Simulation summary

α-cristobalite SiO2(101) with 4.9 single silanols per nm², band of the Si-O stretch of O bonded to Hf and Si (mixed with the Hf-O stretch of O bonded to Hf and Si; motion of the slab's own bonds; one mode per cell) at the reacting site after the step O-HfCl3* + glycol → O-HfCl2(OCH2CH2OH)* + HCl (earlier: HfCl4 binds at O-H and loses Cl as HCl), 1.6 nm² cell | DFT (PBEsol) (remark: another conformer than in r2SCAN+rVV10; the product may have lower forms) | average length of the stretching bonds 1.626 Å